We ran PET-OMATPES, in a cluster expansion on structures that the potential relaxed and DFT didn't on Mn2ScTaO6 (space group R3, rhombohedral) (pair: Mn Sc) and found that its ordering energy by a learned potential's cluster expansion is 10 meV per atom.